We ran r2SCAN on Ba2Al2O5 in Immm and found that its effective mass of electrons is 0.52 m0.
When Ag2Bi2ZrO4Se2 in I4/mmm (+1.5% biaxial strain in the (001) plane) is calculated with PBEsol, the effective mass of electrons is 0.21 m0.
When Ga2AlP3 in Cm (+2% biaxial strain in the (010) plane) is calculated with r2SCAN, the effective mass of electrons is 0.29 m0.
When Cu4InGaAl2S8 in Amm2 (+2% uniaxial strain along [100], other dimensions held) is calculated with PBEsol, the effective mass of electrons is 0.15 m0.
We ran HSE06 on Cu2ZnCdGa2S6 in P1 (+2.4% biaxial strain in the (001) plane, other dimensions held) and found that its effective mass of electrons is 0.18 m0.
We ran HSE06 on MgCd3Zn2Se6 (magnesium cadmium zinc selenide) in P3m1 and found that its effective mass of electrons is 0.14 m0.
We ran HSE06+D3 on C6H6In2F2Se4 in P-1 (at 1 GPa) and found that its effective mass of electrons is 0.84 m0.
We ran rSCAN on ordered GaP0.6As0.4 in C2 (remark: doubtful) and found that its effective mass of electrons is 0.19 m0.
We ran rSCAN on Li2MgSnTe4 in I-4 (remark: doubtful) and found that its effective mass of electrons is 0.61 m0.
We ran r2SCAN on Be2CuScTe4 (beryllium copper scandium telluride) in Aem2 and found that its effective mass of electrons is 1.04 m0.
When Cd3PbS2Te2 in R3m is calculated with HSE06, the effective mass of electrons is 0.22 m0.
We ran vdW-DF-cx on NiN4H6O4 in C2/m (at 2 GPa) (remark: doubtful) and found that its effective mass of electrons is 1.67 m0.
We ran r2SCAN on Sr2HFBr2 in P-4m2 and found that its effective mass of electrons is 0.49 m0.
We ran AM05 on RbOsF6 (rubidium osmium fluoride) in R-3m and found that its effective mass of electrons is 4.88 m0.
When rhombohedral KNbO3 in R3m (-4.5% biaxial strain in the (11-20) plane) is calculated with SCAN+rVV10, the effective mass of electrons is 0.46 m0.
We ran r2SCAN on MgCdHg2Se4 (magnesium cadmium mercury selenide) in P-1 (-2.4% biaxial strain in the (010) plane) and found that its effective mass of electrons is 0.32 m0.